First-principles data

When a self-localized hole in Sr2CaBN3 (space group #123) is calculated with r²SCAN (remark: no self-trapped carrier was found), the E_ST is 0.00 eV.
We ran r²SCAN on a self-trapped electron in BaSrCu2Se2F2 (space group P4mm) (remark: no self-trapped carrier was found) and found that its E_ST is 0.00 eV.